First-principles data

compound	symmetry	system	method	ionisation energy [eV]
GaAlO3 (gallium aluminum oxide)	R-3	(10-11) facet, slab thickness = 16.3 Å	HSE06@PBE	8.43